compound & case & functional & remark & relative stacking energy (reference: AbbA BaaB) [meV per unit cell] \\
\hline
AP-bilayer AlSe of the GaSe type in AbbA CbbC stacking & site letters run upward through the stack, cations lowercase and anions uppercase & HSE06-D3(BJ) on r²SCAN+rVV10 geometries & not checked against measurements; sensitive to the layer spacing, which this method didn't relax & 0.12 \\